First-principles data

Ge, monovacancy neighboring a substitutional Ga dopant (V_Ge–Ga_Ge), at the measured lattice, charge 0, spin 1/2, about Cs symmetry, nucleus: Ge with 4 Ge at 2.45 to 2.48 Å, 2.48 Å from the atom with the most spin, mean of 2 alike
functional: r2SCAN on HSE06 geometries
remark: sensitive to the k-mesh; rough, as it's sensitive to the k-mesh; the isotropic part lacks core polarization
isotropic ⁷³Ge hyperfine constant: -9.46 MHz
⁷³Ge axial hyperfine parameter b (defined by A∥ = a + 2b): -2.40 MHz

tetragonal GeO2, Ge-site Si neighboring Ge-site As (Si_Ge–As_Ge), charge 0, spin 1/2, about C2v symmetry, nucleus: Ge with 6 O at 1.87 to 1.92 Å, 2.93 Å from the atom with the most spin
functional: HSE06 hybrid DFT
remark: this charge is never the stable one; the isotropic part lacks core polarization
isotropic ⁷³Ge hyperfine constant: -21.6 MHz
⁷³Ge axial hyperfine parameter b (defined by A∥ = a + 2b): 0.04 MHz